Simulation summary

Formula & Case & Method & Remark & Result \\
\hline
CHClI⁺ + F + 2e⁻ channel in electron ionization of gaseous CHFClI & - & PBE0-D3(BJ)//ωB97X-D3(BJ) & - & reaction threshold energy from thermochemistry at 0 K 12.45 eV \\
graphite (0001) substrate & one impact of a neutral 14 eV Ar atom, 45° off-normal incidence, aimed along a line 1.90 Å from one top-layer C atom and 0.92 Å from another, substrate temperature 0 K, at the instant of maximum force on the projectile & RPBE on r2SCAN geometries & not checked against measurements; one trajectory, not a mean & potential energy V (zero for the slab at rest with the projectile far away) 4.97 eV \\
fluorinated wurtzite ZnO(10-10), with 11.9 F per nm² & reaction Zn(THF)* + THF(g) → Zn(THF)2* at a top Zn atom (originally bonded to 4 F and 1 O), 1.34 nm² cell & HSE06-D3(BJ)//r2SCAN+rVV10 & not checked against measurements; the surface is metastable, as it has a lower form & reaction energy of ligand uptake -1.00 eV \\
glassy HfSiO4 & reaction Hf-O + H2 → Hf-H + H-O of one molecule with one Hf-O bond, one representative bond of length 2.07 Å between the attacked Hf (bound to 6 O) and the departing O (bound to 1 Si and 2 Hf, at 100° and 141° to the bond) & r2SCAN on r2SCAN+rVV10 geometries & not checked against measurements; a learned potential made the glass; the search is unsure in glasses with a metal & encounter complex energy relative to the infinitely separated molecule and glass 0.28 eV \\
the third intermediate in the aqueous cleavage of the Si-N bond of Si(NH2)3-NH2 (a cluster model of silicon nitride) by water (helped by HF) & 3 further explicit waters, etchant at 1 mol/L, associative path; at this point: adduct & ωB97M-V/SMD//B3LYP-D4 & - & Si–N(leaving group) Wiberg bond index 0.38; IAO charge on the central Si atom 1.72 e; IAO charge on the leaving N -0.77 e; WBI(Si–O, new bond) 0.54 \\
initially bare Si(100), with buckled dimers (p(2×2)), after adsorbing 10.2 Cl per nm² & removal of one surface atom as SiCl2(g), 1.18 nm² cell & rev-vdW-DF2//r2SCAN+rVV10 & not checked against measurements; a rebuilt layer, which a real surface needn't reach; an upper bound & ΔE_rem (minimum over sites found, any ligands supplied by the surface) 1.57 eV \\
gas-phase dissociation 4-NCC6H4NH2 → C7H4N (SMILES N#Cc1cc[c]cc1) + NH2 & parent molecule: 4-aminobenzonitrile & PBE0-D3(BJ)//ωB97X-D3(BJ) & not checked against measurements & bond dissociation energy (BDE) at 0 K 4.53 eV \\
the gas-phase dissociative electron attachment e⁻ + In(vinyl)3 → In(vinyl)2⁻ + C2H3 & - & r2SCAN-D4//ωB97X-D3(BJ) & not checked against measurements & reaction threshold energy from thermochemistry at 0 K 1.29 eV \\
non-crystalline InGaZnO4 & Ga atom (neighbours O at 1.82, 1.90, 1.93 and 2.16 Å; H at 1.79 Å; nearest metal Zn at 2.99 Å; 1.79 Å from the defect) at an O vacancy holding one H (charge +1; as H on metal; the missing O was bonded to 1 In, 2 Ga and 1 Zn; nearest metals Ga at 1.9 Å, Zn at 2.1 Å, In at 2.3 Å, Ga at 2.5 Å and Ga at 2.9 Å) & r²SCAN & not checked against measurements; a learned potential made the glass; without the cell's charged background, about 0.2 eV higher per unit of positive charge; with the core hole its sign may differ & initial-state Ga 1s core-level binding energy shift relative to the Ga average in the defect-free film 0.36 eV; initial-state contribution to the Ga 1s binding energy shift, referenced to the same atom with no defect present 0.21 eV \\
the gas-phase ion-pair formation e⁻ + WCl5(NH2) → WCl4(NH2)⁺ + Cl⁻ + e⁻ & - & B2GP-PLYP-D3(BJ)//ωB97X-D3(BJ) & not checked against measurements & reaction threshold energy from thermochemistry at 0 K 6.76 eV \\
O-covered Ir(111) (0.25 ML, fcc sites, 2×2) & Si atom (in H4NSi3; bonded to 2 H and N, and to 2 Ir of the surface) of reacted trisilylamine (split into H4NSi3 (on Ir and O) and 5 × H (on Ir)), surface coverage 0.98 nm⁻² & RPBE ΔSCF on r2SCAN+rVV10 geometries & its lab check passed, but had no case like this; other products may be lower & silicon 2p3/2 electron binding energy below the Fermi level after calibration against a single experimental peak 100.05 eV \\
single Li atom on free-standing monolayer 1H-TaS2 with a single Ta vacancy & at the site where it adsorbs & rev-vdW-DF2 & - & Bader charge of Li 0.88 e; site-projected moment of Li (Hirshfeld scheme) 0.00 Bohr magnetons; total magnetization 0 Bohr magnetons; r_min(Li–S) 2.29 Å \\